Computed values

MGGAC run on HoFe3B2 in P6/mmm (remark: doubtful: a reported test of magnetic order or of stability may not show what is said of it) finished: magnetic moment = 1.46 Bohr magnetons per atom
SOGGA run on Mn2TiS4 in #8, (001) plane strained biaxially by +1.6% finished: magnetic moment = 1.27 Bohr magnetons per atom
PBEsol run on Cr3Te2Se2 in C2/m, spins alternating (010) planes finished: magnetic moment = 0.00 Bohr magnetons per atom
HSE06+D3(BJ) run on NiGa2S4 (nickel gallium sulfide) in #12 finished: magnetic moment = 0.00 Bohr magnetons per atom
LDA run on MnFeNi2 in Pmmm, +1.5% uniaxial strain along [001] (remark: not the ground state) finished: magnetic moment = 1.19 Bohr magnetons per atom
vdW-DF-C09 run on Pt2VNiGe2 in #115 finished: magnetic moment = 0.27 Bohr magnetons per atom
mTASK run on FeNi9Cu2 in P4/mmm, -1.2% uniaxial strain along [001] finished: magnetic moment = 0.78 Bohr magnetons per atom
PBEsol run on Y4Rh2Co2BC in #139, uniaxially strained by -1.5% along [001] finished: magnetic moment = 0.02 Bohr magnetons per atom